First-principles data

SnSb2Te4 (R-3m), point defect Ti_Sb, 1-in-8 replacement
functional: HSE06
calculated max. energy gap near EF: 0.558 eV
calculated HOMO-LUMO gap: 0.558 eV
total spin magnetic moment of the cell: 1 μB
largest local spin magnetic moment μ_spin: 1.004 μB

h-tungsten(VI) oxide (P6/mmm), point defect Cu_W, 11.1% Cu-doped
functional: r2SCAN
total spin magnetic moment of the cell: 5 μB
largest local spin magnetic moment μ_spin: 1.133 μB

ZnIn2 (Fm-3m), Sn substituting for In, 1 in 16
functional: HSE06
energy of substitution: 0.17 eV

Sn2Si5 (C2/m)
functional: HISS
calculated band gap: 0.89 eV

zircon-type scandium vanadate, point defect Sb_Sc, 1-in-6 replacement
functional: HSE06
cell parameter a: 6.836 Å
lattice parameter c: 6.137 Å
mean dopant–neighbour distance over the 8 closest atoms: 2.327 Å
per-atom volume change ΔV/V0: 2.481 %

PtIr(100) (P4/nmm), 5.5 Å slab
functional: HISS+SOC
calculated band gap: 0.00 eV

Ti2CaO4 (Cmcm), point defect Ta_Ti, 1-in-12 replacement
functional: HISS
D(E) averaged from about 0.4 eV below to about 0.4 eV above EF: 0.092 states/eV per atom

TlRuOCl4, point defect Se_Cl in a sheet, 1-in-16 replacement
functional: PBEsol
D(E) averaged from about 0.4 eV below to about 0.4 eV above EF: 0.390 states/eV per atom

GaRuMg(110) (I4mm), 11.2 Å slab
functional: HSE06
work function: 4.23 eV

RhRuSr2O6 (R-3)
functional: r2SCAN
calculated HOMO-LUMO gap: 0.170 eV

AlZn2Ba (R-3m)
functional: r2SCAN
D(E) averaged from about 0.2 eV below to about 0.2 eV above EF: 0.606 states/eV per atom
⟨vF⟩: 5.299 10⁵ m/s

Mn2Fe3Pt2Ni3 (P4mm)
functional: AM05
remark: not the ground state
D(E) averaged from about 0.4 eV below to about 0.4 eV above EF: 1.045 states/eV per atom
near-EF spin polarization: -47.07 %
largest local spin magnetic moment μ_spin: 3.614 μB

TiIrO4 (Pmn21), (010) surface, 9.1 Å film
functional: OFR2
remark: doubtful: it includes the strain energy of another functional's geometry
surface energy σ: 1.11 J m⁻²

Cs4H2FBr (Pmmm)
functional: HSE06
cell volume per atom: 36.7 Å^3/atom

CuPt2Co, slab cut parallel to the (110) plane, roughly 8 Å in thickness, outermost Co sites occupied by Ir
functional: vdW-DF2
total magnetic moment per atom: 0.46 Bohr magnetons per atom

ordered MoSe0.5Te1.5 (P1), point defect I_Se (site 1 of 2), 1-in-4 replacement
functional: r2SCAN+rVV10
energy of substitution: 1.31 eV

Al2Zn2Mg(100) (I4/mmm), 9.7 Å slab
functional: HSE06
remark: doubtful
D(E) averaged from about 0.2 eV below to about 0.2 eV above EF: 0.315 states/eV per atom

Pd7Ru (Fm-3m), point defect Mn_Ru, 1-in-4 replacement
functional: HLE17
D(E) averaged from about 0.4 eV below to about 0.4 eV above EF: 1.052 states/eV per atom
near-EF spin polarization: -37.20 %
largest local spin magnetic moment μ_spin: 4.389 μB

SnTi3O8 (Immm)
functional: HSE06
Ti–neighbour distance averaged over the 6 closest atoms: 1.962 Å

Pd3PtTe8 (C2/m), point defect Pt_Pd⁰ (site 1 of 2), 36-atom host supercell
functional: PBEsol
D(E) averaged from about 0.4 eV below to about 0.4 eV above EF: 0.439 states/eV per atom

NbAu4, (0001) film, about 12 Å thick ({111} on the underlying cubic axes), with Ni for the outermost Au
functional: MGGAC
D(E) averaged from about 0.2 eV below to about 0.2 eV above EF: 0.893 states/eV per atom
near-EF spin polarization: -42.12 %
largest local spin magnetic moment μ_spin: 1.023 μB

K2B4BiPO12 (P-1)
functional: vdW-DF-cx
remark: doubtful: it includes the strain energy of another functional's geometry
enthalpy of mixing ΔH_mix from the R-3 end members KB2BiO6 and KB2PO6: 22.27 meV per atom

chalcopyrite magnesium silicon arsenide, point defect Au_Mg, 1-in-16 replacement
functional: PBEsol
remark: doubtful: the moment doesn't fit the electron count, so bands are partly filled on this k-mesh
total spin magnetic moment of the cell: 0.744 μB
largest local spin magnetic moment μ_spin: 0.105 μB

CaCrF5 (C2/c)
functional: r2SCAN
calculated max. energy gap near EF: 2.422 eV
calculated HOMO-LUMO gap: 2.422 eV

Hf3Ge3N8 (C2), point defect Si_Ge (site 1 of 2), 1-in-6 replacement
functional: r2SCAN
energy of substitution: -1.94 eV

SnZnTi2 (P4/mmm), point defect Sb_Sn, 1-in-8 replacement
functional: LDA
remark: doubtful: it includes the strain energy of another functional's geometry
energy of substitution: -0.10 eV

Ti5P3 (P63/mcm), point defect Ti_P⁰, P-rich environment, 32 atoms per supercell
functional: HSE06
remark: doubtful: it includes the strain energy of another functional's geometry
E_f: 5.72 eV

Ir4YCa (F-43m)
functional: vdW-DF3-opt2
D(E) averaged from about 0.4 eV below to about 0.4 eV above EF: 0.791 states/eV per atom

IrCo3Fe2Ti6 (I4mm)
functional: PBEsol
total magnetic moment per atom: 0.26 Bohr magnetons per atom

Au2Pd2V (I4/mmm)
functional: HSE06
remark: doubtful: it includes the strain energy of another functional's geometry
ΔHf: -0.18 eV per atom

CuAgAuY3Mg3 (P3), point defect Ag_i⁰, relative to the pure elements, supercell of 27 atoms
functional: BLYP
remark: doubtful: it includes the strain energy of another functional's geometry
E_f: 1.60 eV

gamma-indium monoselenide, point defect Li_Se (site 1 of 2), 1-in-14 replacement
functional: rVV10
remark: doubtful
total spin magnetic moment of the cell: 0.111 μB
largest local spin magnetic moment μ_spin: 0.008 μB